DFT results

antipolar Pbca-Hf₀.₅Zr₀.₅O₂ with 18.8% of the host cations replaced by erbium and 4.69% of the oxygen sites left vacant to compensate, cell and ions relaxed to zero stress, single Hf₁₃Zr₁₃Er₆O₆₁ SQS cell by r²SCAN+rVV10 (remark: not checked against measurements; the antipolar phase is strongly distorted; a more distorted form of the stress-free antipolar phase is lower) -> shortest axis of the pseudocubic unit cell 5.093 Å, middle pseudocubic lattice parameter 5.139 Å, pseudocubic long-axis length 5.216 Å
monoclinic (P21/c) ZrO2 with Y on 18.8% of the cation sites and compensating vacancies on 4.69% of the O sites, stress-free, one quasi-random Zr26Y6O61 cell by r²SCAN+rVV10 -> shortest axis of the pseudocubic unit cell 5.204 Å, middle pseudocubic lattice parameter 5.235 Å, pseudocubic long-axis length 5.341 Å
ZrO₂, tetragonal, S.G. P42/nmc, 6.25% of cation sites occupied by Si, cell and ions relaxed to zero stress, single Zr₃₀Si₂O₆₄ SQS cell by GGA-PBEsol (remark: not checked against measurements) -> shortest axis of the pseudocubic unit cell 5.051 Å, middle pseudocubic lattice parameter 5.059 Å, pseudocubic long-axis length 5.187 Å
antipolar Pbca-Hf₀.₅Zr₀.₅O₂ with 18.8% of the host cations replaced by iron and 4.69% of the oxygen sites left vacant to compensate, cell and ions relaxed to zero stress, single Hf₁₃Zr₁₃Fe₆O₆₁ SQS cell by r²SCAN+rVV10 (remark: not checked against measurements) -> shortest axis of the pseudocubic unit cell 4.996 Å, middle pseudocubic lattice parameter 5.051 Å, pseudocubic long-axis length 5.197 Å